Computed values

reaction CoCp(CO)2(g) + 5/2 HCHO(g) → Co(s) + 5/2 C2H2(g) + 9/2 CO(g) + 5/2 H2(g) by RPBE//rev-vdW-DF2 (remark: this method missed its lab check, putting depositions too far uphill) -> electronic reaction energy 7.20 eV, reaction free energy with each gas at 1 bar (200 °C) 2.30 eV, reaction free energy with each gas at 1 bar (300 °C) 1.44 eV, reaction free energy with each gas at 1 bar (400 °C) 0.57 eV
the reaction Ni(Me-amd)2(g) + SiH4(g) → Ni(s) + [CH3][N]1[SiH]2[N]([CH3])[C]12[CH3](g) + C2H6(g) + 2 CH2NH(g), Me-amd: N,N'-dimethylacetamidinate by r2SCAN+rVV10//rev-vdW-DF2 (remark: this method missed its lab check, putting depositions too far uphill) -> electronic reaction energy 0.69 eV, reaction free energy with each gas at 1 bar (200 °C) -0.85 eV, reaction free energy with each gas at 1 bar (300 °C) -1.18 eV, reaction free energy with each gas at 1 bar (400 °C) -1.50 eV